Computed values

* ordered Ga₀.₅Al₀.₅Sb (P4̄m2, no. 115), Re-for-Al substitution (ReAl), atomically ordered alloy: DD-RSH-CAM highest thermodynamically stable charge state 1 e
* ordered Ga₀.₇₅Al₀.₂₅P (P4̄3m, no. 215), Si-for-P substitution (SiP), atomically ordered alloy: DD-RSH-CAM (remark: this method missed its lab check) highest thermodynamically stable charge state 0.00 e, lowest stable charge state q -1 e
* ordered In₀.₂₅Al₀.₇₅As (P4̄3m, no. 215), C-for-In substitution (CIn), atomically ordered alloy: HSE06 (remark: this method missed its lab check) highest thermodynamically stable charge state 1 e, lowest stable charge state q -1 e
* α-SnO (P4/nmm), Pd on Sn's site: DD-RSH-CAM (remark: a further charge may be stable; this method missed its lab check) highest thermodynamically stable charge state 0.00 e, lowest stable charge state q -2 e
* orthorhombic Sb₂Se₃ (Pnma, no. 62), interstitial N atom (Nᵢ): HSE06 (remark: a lower state may be missing; a further charge may be stable; this method missed its lab check) highest thermodynamically stable charge state 3 e, lowest stable charge state q -3 e
* Si2CN4 (Aea2), Bi on Si's site: HSE06 (remark: a further charge may be stable; the carriers may be the host's own; a charge may not be stable; this method missed its lab check) highest thermodynamically stable charge state 1 e
* rhombohedral Bi₂Te₃, K-for-Bi substitution (KBi): DD-RSH-CAM (remark: a further charge may be stable; this method missed its lab check) highest thermodynamically stable charge state 0.00 e, lowest stable charge state q -2 e
* ordered In₀.₂₅Al₀.₇₅P (P4̄3m, no. 215), Mg-for-Al substitution (MgAl), atomically ordered alloy: DD-RSH-CAM (remark: a further charge may be stable; this method missed its lab check) highest thermodynamically stable charge state 0.00 e, lowest stable charge state q -1 e
* ordered Mg₀.₅Zn₀.₅Se (P4̄m2, no. 115), H-for-Se substitution (HSe), atomically ordered alloy: r²SCAN+rVV10 with HSE06 band edges (remark: this method missed its lab check) highest thermodynamically stable charge state 1 e, lowest stable charge state q -1 e
* ordered Ga₀.₂₅Al₀.₇₅P (P4̄3m, no. 215), Fe-for-Ga substitution (FeGa), atomically ordered alloy: DD-RSH-CAM (remark: this method missed its lab check) highest thermodynamically stable charge state 0.00 e, lowest stable charge state q -1 e
* ferroelectric LiNbO₃, K-for-Li substitution (KLi): r²SCAN with HSE06 band edges (remark: the carriers may be the host's own; a charge may not be stable; a further charge may be stable) highest thermodynamically stable charge state 4 e
* Al8SbAs7 (F-43m), interstitial Ti, an ordered alloy: r²SCAN with HSE06 band edges (remark: a lower state may be missing; a further charge may be stable) highest thermodynamically stable charge state 2 e, lowest stable charge state q 0.00 e
* ordered AlSb₀.₇₅As₀.₂₅ (P4̄3m, no. 215), H-for-Sb substitution (HSb), atomically ordered alloy: HSE06 (remark: a further charge may be stable) highest thermodynamically stable charge state 2 e
* tetragonal BaTiO₃, Bi-for-Ti substitution (BiTi): HSE06 (remark: the perfect host is probably unstable at 0 K; this method missed its lab check) highest thermodynamically stable charge state 1 e, lowest stable charge state q -1 e
* ordered Mg₀.₇₅Cd₀.₂₅Te (P4̄3m, no. 215), Na-for-Cd substitution (NaCd), atomically ordered alloy: HSE06 (remark: a lower state may be missing; a charge may not be stable; a further charge may be stable; not checked against measurements) highest thermodynamically stable charge state 1 e
* O4 Sn1 Zn2 (P4₁22, no. 91), interstitial Ag atom (Agᵢ): DD-RSH-CAM (remark: a lower state may be missing; the carriers may be the host's own; a charge may not be stable; the guest may have taken a host atom's site; this method missed its lab check) highest thermodynamically stable charge state 4 e
* LiNbO3-type LiTaO₃, interstitial As atom (Asᵢ): HSE06 (remark: a lower state may be missing; the guest may have taken a host atom's site; this method missed its lab check) highest thermodynamically stable charge state 5 e
* ordered Hf₀.₅Zr₀.₅O₂ (P2₁, no. 4), Re-for-Hf substitution (ReHf), atomically ordered alloy: r²SCAN with HSE06 band edges (remark: a further charge may be stable) highest thermodynamically stable charge state 3 e, lowest stable charge state q -5 e
* MgZn3Se4 (P-43m), Zr on Zn's site, an ordered alloy: r²SCAN with HSE06 band edges highest thermodynamically stable charge state 2 e, lowest stable charge state q 0.00 e
* ordered Ga₀.₈₇₅Al₀.₁₂₅As (F4̄3m, no. 216), Sr-for-Al substitution (SrAl), atomically ordered alloy: r²SCAN with HSE06 band edges (remark: this method missed its lab check) highest thermodynamically stable charge state 0.00 e, lowest stable charge state q -1 e
* ordered ZnSe₀.₂₅S₀.₇₅ (P4̄3m, no. 215), Sn-for-Se substitution (SnSe), atomically ordered alloy: HSE06 (remark: a further charge may be stable) highest thermodynamically stable charge state 4 e, lowest stable charge state q -2 e
* zinc-blende CdTe (F-43m), As on Te's site: r²SCAN+rVV10 with HSE06 band edges (remark: a further charge may be stable; this method missed its lab check) highest thermodynamically stable charge state 0.00 e, lowest stable charge state q -1 e
* Al7BN8 (Cm), Bi atom occupying an Al lattice site, ordered alloy, Wyckoff position 4b, coordinated by 4 N at an average distance of 1.88 Å: HSE06 highest thermodynamically stable charge state 2 e
* ordered In₀.₇₅Al₀.₂₅As (P4̄3m, no. 215), vanadium-for-In substitution, atomically ordered alloy: DD-RSH-CAM (remark: this method missed its lab check) highest thermodynamically stable charge state 0.00 e, lowest stable charge state q -1 e
* YAG (Y₃Al₅O₁₂) (Ia3̄d, no. 230), Na-for-Al substitution (NaAl), Wyckoff 16a site, 6-fold coordinated by O, mean neighbour distance 1.92 Å: DD-RSH-CAM (remark: a charge may not be stable; a further charge may be stable) highest thermodynamically stable charge state 0.00 e
* Aurivillius-phase SrBi2Ta2O9 (Cmc21), C on Ta's site: r²SCAN with HSE06 band edges (remark: this method missed its lab check) highest thermodynamically stable charge state 3 e, lowest stable charge state q -1 e
* B1 PbS, interstitial P atom (Pᵢ): HSE06 (remark: a lower state may be missing; a further charge may be stable; this method missed its lab check) highest thermodynamically stable charge state 3 e, lowest stable charge state q -1 e
* Ga1 In1 O4 Zn1 (R3m, no. 160), Al-for-Ga substitution (AlGa): DD-RSH-CAM (remark: the carriers may be the host's own; a charge may not be stable; a further charge may be stable) highest thermodynamically stable charge state 1 e
* t-ZrO₂, Ce-for-Zr substitution (CeZr): DD-RSH-CAM (remark: a further charge may be stable; not checked against measurements) highest thermodynamically stable charge state 0.00 e
* zinc-blende AlP, Ba-for-Al substitution (BaAl): HSE06 (remark: not checked against measurements) highest thermodynamically stable charge state 1 e, lowest stable charge state q -1 e
* wurtzite CdSe, Bi-for-Cd substitution (BiCd): r²SCAN+rVV10 with HSE06 band edges (remark: a further charge may be stable) highest thermodynamically stable charge state 1 e, lowest stable charge state q 0.00 e
* MgAl₂O₄ spinel (Fd3̄m, no. 227), Y-for-Mg substitution (YMg): HSE06 (remark: a lower state may be missing; a further charge may be stable; this method missed its lab check) highest thermodynamically stable charge state 1 e, lowest stable charge state q 0.00 e